Calculated properties

Q: What does r²SCAN give for LiF in Fm-3m, cubic (under (001)[110] shear, all other stress components relaxed)?
A: The shortest Li-F distance (among the unstrained crystal's neighbours, at the highest stress) is 1.96 Å and the longest Li-F distance (among the unstrained crystal's neighbours, at the highest stress) is 2.17 Å.